Calculations on Ga$_{2}$Al$_{2}$AsSb$_{3}$ in R3m (-1.5% biaxial strain in the (0001) plane) with MACE-MPA-0 (machine-learned potential) yield an energy relative to the unstrained cell of 4.546 meV/atom and a mean in-plane stress, positive in tension of -1.745 GPa.
With Stillinger-Weber (force field), we obtain for wurtzite CdTe in P6$_{3}$mc (+1.6% biaxial strain in the (0001) plane, other dimensions held) an energy relative to the unstrained cell of 3.730 meV/atom and a mean in-plane stress, positive in tension of 1.047 GPa.
With MACE-MPA-0 (machine-learned potential), we obtain for NbP in I4$_{1}$md (+1% biaxial strain in the (001) plane, other dimensions held) an energy relative to the unstrained cell of 4.677 meV/atom and a mean in-plane stress, positive in tension of 4.644 GPa.
With PBE+D3(BJ), we obtain for MgZnO$_{2}$ in Pmma (+2% biaxial strain in the (100) plane) an energy relative to the unstrained cell of 6.098 meV/atom and a mean in-plane stress, positive in tension of 4.261 GPa.